Calculated properties

[Hf(C6H6NO6)(OH)(H2O)3] in water, dodecahedral, singlet, ligand bound by 1 amine N and 3 carboxyl O; ligand, in any protonation state: nitrilotriacetate; B3LYP-D4/C-PCM with 12 explicit outer waters; mean bond length from Hf to the ligand's carboxyl O 2.170 Å; mean bond length from Hf to the ligand's amine N 2.546 Å; mean bond length from Hf to hydroxide 2.041 Å; mean bond length from Hf to water 2.293 Å; number of hydrogen bonds donated to the outer waters 7; number of hydrogen bonds accepted from the outer waters 6